DFT results

MgRh2S4 (space group Fd-3m), on the lattice of MnRh2S4 | r2SCAN | computed energy band gap: 1.19 eV
TaMnIr6 (space group P4/mmm) | mBEEF | computed energy band gap: 0.00 eV